Computed values

Formula  Symmetry  System  Theory  Computed band gap [eV]
Sn<sub>2</sub>VS<sub>4</sub>Se<sub>2</sub>  -  two-dimensional crystal  hybrid DFT (HSE06)  0.0
monoclinic ordered Hf<sub>0.125</sub>Ti<sub>0.875</sub>Si  Pm  -1.5% biaxial strain in the (001) plane  DFT (PBEsol)  0.0
cubic Na<sub>2</sub>Cd<sub>3</sub>Se<sub>4</sub>  P-43m  -  HSE06@PBE  1.8
rhombohedral TlGeI<sub>3</sub>  R3m  on the lattice of CsGeI3  DFT (PBEsol)  0.4